DFT results

DFT (PBEsol) predicts that Ta on Ge's site in diamond-cubic Ge [Fd-3m] (charge +1, Ta relaxed off the site, like an interstitial beside a vacancy) (remark: from a small supercell, whose images affect the defect strongly; the host's gap nearly or wholly closes in this functional; the force constants are rough; sensitive to a small gap between the defect's levels) has a Ta–Ge stretching force constant for the nearest Ge among the neighbors of Ta and of its initial site of 8.1 eV/Å², a Ta–Ge bond-stretching force constant (2nd to 4th closest Ge atoms among the neighbours of Ta and of its original site) of 5.2 eV/Å², a stretching constant k(Ta–Ge) for the 5th–6th nearest Ge among atoms neighboring Ta or its starting site of 5.8 eV/Å², a stretching constant k(Ta–Ge) for the 7th–8th nearest Ge among atoms neighboring Ta or its starting site of 1.7 eV/Å², a k_stretch(Ta–Ge) for the 9th closest Ge to Ta among those adjacent to it or to its initial site of 1.6 eV/Å² and a k_stretch(Ta–Ge) for the 10th closest Ge to Ta among those adjacent to it or to its initial site of 0.4 eV/Å².